[DFT-r2SCAN] trigonal Ta3C2 (space group #164): magnetic moment = 0.00 μB per atom